crystal, space group, theory, enthalpy of formation [eV per atom]
H3RbSi, "P2_1/m, No. 11", DFT-LDA, -0.23